Simulation summary

crystal & symmetry & functional & remark & formation energy [eV per atom] \\
\hline
ordered LiBr₀.₇₅Cl₀.₂₅ & Pm3̄m & PET-OMAD-S (machine-learned potential) & - & -1.7 \\
NbFeTe₄ & P2/m & LDA & doubtful: it includes the strain energy of another functional's geometry & -0.1 \\
Au6InSn & P4/mmm & LDA & doubtful: it includes the strain energy of another functional's geometry & 0.0 \\
Hf2Pt2S7Se & Cm & r2SCAN & - & -1.0 \\